Calculated properties

At the G₀W₀@r2SCAN, before the exciton level, vacancy-ordered double perovskite Rb2ZrCl6 [Fm-3m] shows a calculated fundamental gap from G0W0 without electron–hole interaction of 6.54 eV.
According to G₀W₀@r2SCAN, before the exciton, MgPH2Br [I212121, orthorhombic] has a calculated fundamental gap from G0W0 without electron–hole interaction of 5.91 eV.